First-principles data

At the PBE level, KNaCo4Se4 (space group C2/m) (+1.5% biaxial strain in the (001) plane) shows a cell volume per atom of 19.6 Å³ per atom.
At the PBEsol level, Hf2TiN2O (space group I4/mmm) shows an a of 3.146 Å, a c lattice constant of 13.20 Å, a density ρ of 11.41 g/cm³ and an average nearest-neighbour interatomic distance of 2.179 Å.
At the PBE level, CsLaAl2As2 (space group Pm) shows an electron effective mass of 0.59 m0.
At the HSE06@PBE level, ordered K0.5Li0.5BiO3 (space group R32, no. 155) (ε_[1-100] = -2%, uniaxial) shows a calculated lowest direct band-gap energy E_dir of 0.879 eV.
At the HSE06@PBE level, a two-dimensional crystal of NbOBrI (in-plane ε_xx = ε_yy = -1.5%) shows a calculated lowest direct band-gap energy E_dir of 1.888 eV.
According to PBE, Sr2ZnS3 (space group Pnma, no. 62) (ε_biax = -1.2% in the (001) plane) has a longest S–neighbour distance in the first coordination sphere of 2.403 Å and an out-of-plane strain ε_⊥ for the (001) orientation of 0.979 %.
According to PBE+D3(BJ), NbSeTe (space group P-6m2, no. 187) has an E_f of -0.63 eV/atom.
According to PBEsol, NaAuS2 (space group I4_1/amd, no. 141) has a cell volume per atom of 19.1 Å³ per atom.